Calculated properties

Formula & Space group & Functional & Optical absorption per unit volume of a small spherical particle in water between 400 and 700 nm [μm²/μm³] & Optical absorption per unit volume of a small spherical particle in water between 700 and 1350 nm [μm²/μm³] \\
\hline
NbGe & P213 & r2SCAN & 12 & 5.0 \\
SmNi4Sn2 & I4/mcm & r2SCAN & 17 & 6.2 \\
YMgAgAl & F-43m & r2SCAN & 15 & 6.5 \\
TaV3Ru4 & R-3m & r2SCAN & 7.6 & 3.7 \\
Mg14CuSb & P-6m2 & r2SCAN & 7.4 & 1.8 \\
PdAl5 & I4/mcm & r2SCAN & 7.9 & 3.4 \\
Sc4TiCo5 & P4/mmm & r2SCAN & 10 & 7.0 \\
La3ZnGa2 & P-3m1 & r2SCAN & 16 & 3.9 \\
Mg3Rh3Si8 & F-43m & r2SCAN & 12 & 3.7 \\
CuZr2S4 & Fd-3m & r2SCAN & 17 & 6.6 \\
SrMg3Pd2 & P6/mmm & r2SCAN & 41 & 2.6 \\
Ba2Ga4Al & P21/m & r2SCAN & 12 & 4.3 \\
ScAlSi & Cmcm & r2SCAN & 12 & 4.2 \\
AuSn3P & P21/m & r2SCAN+rVV10 & 15 & 4.2 \\
ordered Ta1.5Nb1.5Sn & Pmm2 & r2SCAN & 11 & 4.5 \\
Ca5Au3 & P63/mcm & r2SCAN & 59 & 4.4 \\